Crystal & System & Method & Remark & Quadrupole coupling C_Q of ¹⁷O [MHz] \\
\hline
a-InGaZnO$_{4}$ cooled at a rate of 3 × 10¹² K/s & O atom (bonded to 1 In and 2 Ga; to 2 In and 2 Ga without the defect; 3.23 Å from the defect) at an O vacancy holding two H (charge +2; as one H on metal and a hydroxyl; the missing O was bonded to 3 Ga; nearest metals Ga at 1.6 Å, Ga at 2.1 Å, Ga at 2.7 Å, Ga at 2.9 Å and In at 3.4 Å) & LAK on r²SCAN geometries & such values missed their lab check; a learned potential made the glass; includes a lasting rearrangement of the glass & 3.11 \\